Computed values

[r²SCAN] PrNiH3 in #63 (remark: 4f moments left out): maximum magnetic moment on an individual atom = 0.71 μ_B, magnetization = 0.18 T, magnitude of the spin polarisation P at the Fermi energy = 13 %, magnetic energy difference ΔE = E_other − EFM (lowest-energy other order) = 7 meV per magnetic atom